First-principles data

Formula	System	Method	Remark	out-of-plane IR intensity per cell [km/mol]
low-cristobalite SiO$_{2}$(101) (single-silanol coverage: 4.9 nm⁻²)	band of the skeletal bend at CH bonded to two C and Hf (mixed with the bend of CH bonded to two C and Hf; skeletal bend at Hf bonded to six C and two O; the highest in wavenumber of 3 such; one mode per cell) at the reacting site after the step O-H* + Hf(MeCp)2Me(OMe) → O-Hf(MeCp)Me(OMe)* + MeCpH, cell area 1.6 nm²	r²SCAN+rVV10	not checked against measurements; the product may have lower forms	0.6